r²SCAN-D4//ωB97X-D3(BJ) run on gas-phase dissociation GeHMe3 → GeHMe2 + CH3 (remark: not checked against measurements) finished: bond dissociation energy D_0 = 3.14 eV
B2GP-PLYP-D3(BJ)//ωB97X-D3(BJ) run on gas-phase dissociation TaMeCl → TaMe + Cl (remark: not checked against measurements; a ground state's spin is unsure) finished: bond dissociation energy D_0 = 4.79 eV